First-principles data

Co2MnCrTa2 (C2/m, No. 12) by r²SCAN (remark: doubtful) => density of states within about 0.4 eV of the Fermi level 1.025 states/eV per atom, spin polarisation near the Fermi level -9.83 %, largest spin moment on one atom 2.576 μB
ordered RhBiSe0.5S0.5 (P21, No. 4) by HSE06 => calculated band gap 0.79 eV
TiNi4Cu (F-43m) by r²SCAN => volume 11.6 Å³/atom
Sc2C (P-3m1, No. 164) by PBEsol => lowest optical phonon at the zone centre (negative if imaginary) 210.9 cm⁻¹